Crystal; System; Method; Remark; Result
bare GaN(10-10); "band of the antisymmetric Ga-N stretch of N bonded to three Ga and Hf (the 3rd highest in wavenumber of 3 such; one mode per cell) at the reacting site after the step HfCl4 → HfCl3* + Cl*, cell area 1.0 nm²"; DFT (PBEsol); "not checked against measurements; the product may have lower forms; less sure, as it couples to atoms that were held; rough, from few k-points"; sum of the two in-plane components of the infrared intensity per cell 1000 km/mol
pristine Rh(111); "band of the skeletal bend at Ni bonded to three C and three Rh (mixed with the skeletal bend at C bonded to Ni and O; Rh-C stretch of C bonded to Ni, O and Rh; one mode per cell) at the reacting site after the step Ni(CO)4 → Ni(CO)3* + CO*, cell area 1.0 nm²"; DFT (PBEsol); "not checked against measurements; the product may have lower forms"; IR intensity per cell from the dynamic dipole normal to the surface 0.0 km/mol
Al2O3(0001) (α phase, bare surface); band of the umbrella of CH3 bonded to N (3 modes per cell) at the reacting site after the step SiMe2(NMe2)2 → SiMe2(NMe2)* + NMe2*, cell area 1.4 nm²; DFT (PBEsol); "not checked against measurements; other bonds also changed, which the equation doesn't show; the product may have lower forms"; IR intensity per cell from the dynamic dipole normal to the surface 0.8 km/mol
(101) surface of α-cristobalite SiO2 with 4.9 Q³ silanols/nm²; band of the antisymmetric deformation of CH3 bonded to Si (6 modes per cell) at the reacting site before the step O-SiMe3* + SiH(NMe2)3 → O-SiH(NMe2)2* + SiMe3(NMe2) (earlier: SiMe3(NMe2) binds at O-H and loses NMe2 as HNMe2), cell area 1.6 nm²; DFT (PBEsol); "not checked against measurements; rough, from few k-points"; sum of the two in-plane components of the infrared intensity per cell 6.0 km/mol
bare Ir(111); "band of the symmetric Ir-C stretch of C bonded to three Ir and O (mixed with the skeletal bend at Ir bonded to C and 9 Ir; skeletal bend at Ir bonded to C, Co and 9 Ir; one mode per cell) at the reacting site after the step CoCp(CO)2 → Co(C5H5)(CO)* + CO*, 1.0 nm² cell"; r²SCAN+rVV10; "not checked against measurements; the product may have lower forms"; IR intensity per cell from the dynamic dipole normal to the surface 0.1 km/mol
pristine Mo(110); "band of the skeletal bend at CH bonded to two C and two Mo (mixed with the bend of CH bonded to two C and two Mo; the higher in wavenumber of 2 such; one mode per cell) at the reacting site before the step C5H5* → C5H4* + H* (earlier: Cp is adsorbed alone), cell area 1.1 nm²"; r²SCAN+rVV10; not checked against measurements; IR intensity per cell from the dynamic dipole normal to the surface 0.0 km/mol
amorphous HfO2 with 6.7 OH/nm²; band of the antisymmetric Hf-O stretch of OH bonded to two Hf (one mode per cell) at the reacting site after the step O-H* + HfCl4 → O-HfCl3* + HCl, cell area 1.2 nm²; DFT (PBEsol); "not checked against measurements; one small patch, and a learned potential made the glass; the product may have lower forms"; IR intensity per cell from the dynamic dipole normal to the surface 22 km/mol
bare Si(001) slab with the (2×1) reconstruction; band of the symmetric Sn-H stretch of SnH2 bonded to Ge (one mode per cell) at the reacting site after the step SnH4(g) → SnH3* + H* (at neighbouring atoms of two dimers in one row (bare Si and bare Ge)), cell area 2.4 nm²; r²SCAN+rVV10; "not checked against measurements; the product may have lower forms"; IR intensity per cell from the dynamic dipole normal to the surface 63 km/mol